Calculated properties

Within PBEsol, LiLu4InS8 (F-43m) is found to have a volume of 23.1 Å³ per atom.

Within PET-MAD-S 1.6 (machine-learned potential), RuNiGe2 (P21/m) (-2.4% biaxial strain in the (001) plane) is found to have a volume of 13.8 Å³ per atom.